Calculated properties

With vdW-DF2, we obtain for monoclinic FePt2Pd6 (No. 12) an average DOS within approximately ±0.2 eV of the Fermi level of 1.084 states/eV per atom, a spin polarisation near the Fermi level of -11.82 % and a maximum spin magnetic moment on a single atom of 3.150 Bohr magnetons.
Calculations on tetragonal PtZn8 (No. 139) (with the lattice vectors of PtAu8) with DFT (r2SCAN) yield an average DOS within approximately ±0.2 eV of the Fermi level of 0.334 states/eV per atom, a C11 of -23.20 GPa, a C12 of 76.96 GPa, a C13 of 7.28 GPa, a C33 of 40.65 GPa and a C44 of -55.14 GPa.
Calculations on V3Cr3Sb2 (R32) (at 5 GPa) with DFT (r2SCAN) yield an average DOS within approximately ±0.2 eV of the Fermi level of 0.746 states/eV per atom.
Calculations on cubic CuHf (No. 221) with DFT (r2SCAN) yield an average DOS within approximately ±0.2 eV of the Fermi level of 1.532 states/eV per atom and a ⟨v_F⟩ of 2.507 10⁵ m/s.
Calculations on MoAu2 (Cmcm) with N12 yield an average DOS within approximately ±0.2 eV of the Fermi level of 0.896 states/eV per atom.
Calculations on monoclinic Zr2Ir2Cu (No. 15) (with the lattice vectors of Zr2Co2Cu) with SOGGA11 yield an average DOS within approximately ±0.2 eV of the Fermi level of 0.770 states/eV per atom.
Calculations on tetragonal Ti2CoNi (No. 139) (with the lattice vectors of Ti2CoAl) with DFT (PBEsol) yield an average DOS within approximately ±0.2 eV of the Fermi level of 1.628 states/eV per atom.
With DFT (r2SCAN), we obtain for tetragonal LaY3Ag2 (No. 123) (+2.4% [110] uniaxial strain) an average DOS within approximately ±0.2 eV of the Fermi level of 1.048 states/eV per atom, a strain energy of 2.905 meV per atom and a σ_uniaxial (tensile > 0) of 1.373 GPa.
With hybrid DFT (HSE06), we obtain for trigonal La3In2Ga (No. 164) (biaxially strained by +1.6% in the (11-20) plane, cell otherwise fixed) an average DOS within approximately ±0.2 eV of the Fermi level of 0.354 states/eV per atom, a strain energy of 5.784 meV per atom and an average in-plane normal stress (+ tensile, − compressive) of 1.893 GPa.
Calculations on Ir5Cu (P4/mmm) with sX-LDA yield an average DOS within approximately ±0.2 eV of the Fermi level of 0.786 states/eV per atom.
Calculations on monoclinic ZnSnAs2 (No. 8) with PBEsol+D3(BJ) yield an average DOS within approximately ±0.2 eV of the Fermi level of 0.077 states/eV per atom.
With DFT (LDA), we obtain for 1T-NbS2 (P-3m1) (at 0.5 GPa) an average DOS within approximately ±0.2 eV of the Fermi level of 0.514 states/eV per atom and a ⟨v_F⟩ of 5.120 10⁵ m/s.
With r²SCAN-L, we obtain for rhombohedral In2Ga2AsSb3 (No. 166) (remark: doubtful) an average DOS within approximately ±0.2 eV of the Fermi level of 0.594 states/eV per atom.
With DFT (LDA), we obtain for tetragonal Ba2Al7Sn (No. 115) an average DOS within approximately ±0.2 eV of the Fermi level of 0.280 states/eV per atom.
Calculations on rhombohedral BaCu2Si (No. 160) with hybrid DFT (HSE06) yield an average DOS within approximately ±0.2 eV of the Fermi level of 0.422 states/eV per atom and a ⟨v_F⟩ of 4.988 10⁵ m/s.
Calculations on CaAu4As2 (R-3m) with DFT (PBEsol) yield an average DOS within approximately ±0.2 eV of the Fermi level of 0.183 states/eV per atom.